At the r2SCAN with HSE06 band edges level, a Ga substitutional on Sc in cubic Sc$_{2}$O$_{3}$ (at the 8a Wyckoff position with 6 O nearest neighbours, average distance 2.12 Å) (remark: a lower state may be missing) shows a max. stable charge state q of 0.00 e and a lower end of the stable charge-state range of -2 e.

At the r2SCAN+rVV10 with HSE06 band edges level, a H substitutional on As in cubic In$_{3}$AlAs$_{4}$ (space group No. 215) (ordered alloy) shows a max. stable charge state q of 2 e and a lower end of the stable charge-state range of 0.00 e.